Simulation summary

formula  symmetry  system  theory  workfunction [eV]
PtNiGeSi(100) surface  P21  film thickness 9.7 Å  DFT (r2SCAN)  4.8